First-principles data

Compound	Case	Method	Remark	Core-level Ge 3d5/2 binding energy (from the vacuum level of the adsorbate-free surface, calibrated to one measured line) [eV]	Core-level Ge 3d5/2 binding-energy shift (relative to the substrate's own line) [eV]	Initial-state part of the Ge 3d5/2 shift (relative to the substrate's own line) [eV]	Final-state (screening) part of the Ge 3d5/2 shift (relative to the substrate's own line) [eV]
2×1-reconstructed Ge(100) slab with both atoms of every dimer singly H-terminated	surface Ge atom (bonded to 3 Ge, and to Ga of the adsorbate; 0.1 Å above the adsorbate-free surface's top heavy atom) beside the adsorbed product of the step Ge-H* + GaMe3 → Ge-GaMe2* + CH4, θ = 0.78 nm⁻²	r²SCAN ΔSCF on r²SCAN+rVV10 geometries	its lab check passed, but had no case like this; a 3p hole stands in for the 3d one; the product may have lower forms	33.47	-0.19	-0.25	0.06